Computed values

When BePd3 in Cmcm is calculated with GGA-PBEsol (remark: not checked against measurements), the Fermi surface area (both spin channels included) is 25.8 Å⁻², the v_F (Fermi-surface average) is 6.24 ×10⁵ m/s and the g(E_F), electronic density of states per atom at the Fermi level is 0.352 states/(eV atom).

When MoB-type tungsten monoboride is calculated with TASK (remark: not checked against measurements), the Fermi surface area (both spin channels included) is 29.0 Å⁻², the v_F (Fermi-surface average) is 7.88 ×10⁵ m/s and the g(E_F), electronic density of states per atom at the Fermi level is 0.260 states/(eV atom).

We ran GGA-PBEsol on tetragonal molybdenum monoboride (remark: not checked against measurements) and found that its Fermi surface area (both spin channels included) is 29.7 Å⁻², its v_F (Fermi-surface average) is 6.33 ×10⁵ m/s and its g(E_F), electronic density of states per atom at the Fermi level is 0.315 states/(eV atom).